{"compound": "anti-CdI2-type Ti2O", "space_group": "P-3m1", "system": "-3% uniaxial strain along [1-100]", "method": "CHGNet 0.3.0 (machine-learned potential)", "energy relative to the unstrained structure [meV per atom]": 2.622, "uniaxial stress σ (positive in tension) [GPa]": -2.384}
{"compound": "P2O5", "space_group": "C2/c", "method": "HSE06+BSE", "electron–hole binding energy of the lowest direct excitonic state [eV]": 0.993, "lowest bright exciton energy [eV]": 6.633, "refractive index at 589 nm including excitonic effects": 1.711, "observed": "P2O5 (amorphous): refractive index = 1.55 (glass)"}
{"compound": "AgAlGeS4", "space_group": "P1", "method": "DFT-r2SCAN", "remark": "doubtful", "directional harmonic mean hole mass ⟨1/m_h*⟩⁻¹ [m0]": 1.254}
{"compound": "Y3Ni3Cd2N2", "space_group": "R-3m", "system": "using the Y3Ni3Zn2N2 cell parameters", "method": "PBEsol+DMFT", "calculated band-gap energy [eV]": 0.00}
{"compound": "Ti4Co2AgIn4", "space_group": "P2/m", "method": "DFT-PBEsol", "remark": "doubtful: the average over energy may be far from the value at the Fermi level itself, and can even change the other way", "near-Fermi-level density of states (DOS, window half-width ≈ 0.4 eV) [states/eV per atom]": 0.724}
{"compound": "C34H44", "space_group": "P-1", "system": "at 1 GPa", "method": "HSE06+D3", "calculated band-gap energy [eV]": 2.15}
{"compound": "Ge2H4O2SSe", "space_group": "Pc", "method": "HSE06+D3", "calculated min. direct gap [eV]": 3.660, "directional harmonic mean hole mass ⟨1/m_h*⟩⁻¹ [m0]": 1.179}
{"compound": "L10 NbIr", "system": "+2% axial strain in the [001] direction", "method": "HSEsol", "near-Fermi-level density of states (DOS, window half-width ≈ 0.2 eV) [states/eV per atom]": 0.617, "average band velocity magnitude at E_F [10⁵ m/s]": 8.483}
{"compound": "CaO2", "space_group": "Fm-3m", "method": "DFT-PBEsol", "mean atomic volume [A^3/atom]": 13.4}
{"compound": "CdO (cadmium oxide)", "space_group": "Fm-3m", "system": "+1.5% axial strain in the [001] direction", "method": "PET-OMAD-S (machine-learned potential)", "energy relative to the unstrained structure [meV per atom]": 1.145, "uniaxial stress σ (positive in tension) [GPa]": 1.850}
{"compound": "CaMn2O5", "space_group": "Pmmn", "system": "+3% axial strain along [001] at fixed cross-section", "method": "DFT-HSE06", "calculated min. direct gap [eV]": 2.137, "maximum local spin moment [μ_B]": 2.846}
{"compound": "TiPtSi2", "space_group": "Pmmm", "system": "-3% axial strain in the [010] direction", "method": "BLYP", "near-Fermi-level density of states (DOS, window half-width ≈ 0.2 eV) [states/eV per atom]": 0.544, "average band velocity magnitude at E_F [10⁵ m/s]": 4.917}
{"compound": "YHfFe2CGe2", "space_group": "Cm", "method": "DFT (LDA)", "calculated band-gap energy [eV]": 0.00}
{"compound": "BNH5Br", "space_group": "Cmc21", "method": "rev-vdW-DF2", "median ħω of optical transitions [eV]": 9.099}
{"compound": "MgScAl6", "space_group": "P4/mmm", "system": "-0.5% biaxial strain in the (001) plane", "method": "WC", "near-Fermi-level density of states (DOS, window half-width ≈ 0.2 eV) [states/eV per atom]": 0.396}
{"compound": "C3H5N9", "space_group": "P-1", "system": "pressure: 3 GPa", "method": "DFT (LDA)", "remark": "doubtful", "directional harmonic mean hole mass ⟨1/m_h*⟩⁻¹ [m0]": 4.517}